Calculated properties

Within TPSS, L12 Pt₃Ti (remark: doubtful) is found to have a density of states within about 0.2 eV of the Fermi level of 0.475 states/eV per atom.
Within optB88-vdW, Sn3S4Te2 in P3m1 is found to have a density of states within about 0.2 eV of the Fermi level of 0.267 states/eV per atom.
tetragonal Co₂FeSn in P4/mmm (+0.8% biaxial strain in the (001) plane) was studied in DFT (PBEsol), where its strain normal to the (001) plane equals -1.156 %.
Within r2SCAN meta-GGA, SnGePb4 in P3m1 is found to have a formation energy of 0.22 eV per atom.
Within PET-OMat-S (machine-learned potential), orthorhombic CoGdPbSi₂ in Ama2 is found to have a transverse speed of sound in a polycrystal of 2.146 km/s and an elastic Debye temperature of 267.1 K.
Within HISS, Zr4V4SiGe3 in Pm is found to have a calculated band gap of 0.00 eV.
SrCrO2 in P4/mmm (+1% biaxial strain in the (100) plane) was studied in SevenNet-l3i5 (machine-learned potential), where its volume equals 14.6 Å³ per atom.
Within r2SCAN meta-GGA, La3CuZrS7 in P63 is found to have a volume of 24.1 Å³ per atom.
AlNiO3 in R3c (on the lattice of TiNiO3) was studied in HSE12s, where its largest spin moment on one atom equals 1.526 μB.
tetragonal Co₁₅Fe₄Mn in P4/mmm was studied in SOGGA, where its density of states within about 0.4 eV of the Fermi level equals 1.281 states/eV per atom, its spin polarisation near the Fermi level equals -41.93 % and its largest spin moment on one atom equals 2.758 μB.
hexagonal Co₅Ta in P6̄2m was studied in MS-B86bl, where its net magnetic moment equals 0.89 μB per atom.
Within r2SCAN meta-GGA, NiAs-type TiTe in P63/mmc (at 4.5 GPa) is found to have a density of states within about 0.2 eV of the Fermi level of 0.639 states/eV per atom and a mean Fermi velocity of 2.170 10⁵ m/s.